Calculated properties

Cs2HfS3 in P21/m by GLLB-SC -> conduction-band effective mass 0.83 m0
selenium tetrachloride in P212121, orthorhombic by TASK (remark: doubtful) -> conduction-band effective mass 1.98 m0
tungsten disulfide in P63/mmc, hexagonal, uniaxial strain ε = -1.5% along [1-100] by GLLB-SC (remark: doubtful) -> conduction-band effective mass 0.51 m0
Ga3PAs2 in Pmm2, orthorhombic, (100) biaxial strain, ε = +1% by DFT (LDA) -> conduction-band effective mass 0.04 m0
In5PAs3Sb in Cm, monoclinic by LAK -> conduction-band effective mass 0.04 m0
BiIn3O6 in R3, rhombohedral, (11-20) biaxial strain, ε = +1.2% by PW91 -> conduction-band effective mass 0.98 m0
ordered WS1.5Te0.5 in Imm2, orthorhombic by PBE+D3(BJ) -> conduction-band effective mass 0.44 m0
Al3B5N8 in Imm2, orthorhombic, at 1.5 GPa by rev-vdW-DF2 -> conduction-band effective mass 0.91 m0
GaAlN2 in Cm by PW91 -> conduction-band effective mass 0.24 m0
ordered Sn0.5Si0.5O2 in P2, monoclinic, at 3 GPa by revPBE+D3(BJ) -> conduction-band effective mass 0.40 m0
W3MoO12 in Pmm2 by DFT (PBE) (remark: doubtful) -> conduction-band effective mass 0.24 m0
ScGaAlN3 in P3m1 by DFT (PBEsol) -> conduction-band effective mass 0.46 m0
K3BaSe2Cl in P4/mmm, tetragonal by DFT (PBEsol) -> conduction-band effective mass 0.35 m0
PbSiC2 in R3m, rhombohedral by DFT (PBE) -> conduction-band effective mass 0.27 m0
HgZn5S4Se2 in Cm, monoclinic by SCAN -> conduction-band effective mass 0.15 m0
InGaO3 in R3c, rhombohedral, +3% biaxial strain parallel to (11-20), zero out-of-plane strain by DFT (PBE) -> conduction-band effective mass 0.14 m0